Boltzmann transport at a constant relaxation time (r2SCAN's bands fitted to HSE06's, with spin-orbit coupling) predicts that zinc-blende GeSi has a conductivity mass with 10²¹ holes per cm³ at 600 K of 0.36 mₑ, a Seebeck coefficient with 10²¹ holes per cm³ at 600 K from the bands alone of 61.6 μV/K, a ratio of the best axis's peak power factor with electrons at 600 K to the worst axis's at that doping of 1.0, a ratio of the best axis's peak power factor with holes at 600 K to the worst axis's at that doping of 1.0, a complexity factor with 10²¹ electrons per cm³ at 600 K of 6.8 and a complexity factor with 10²¹ holes per cm³ at 600 K of 5.0.
G₀W₀@r2SCAN, with spin-orbit coupling where it matters, at 300 K predicts that Sr₂CdSbP (Cmc2₁, #36) has a density-of-states mass of the holes by G0W0 of 0.71 mₑ.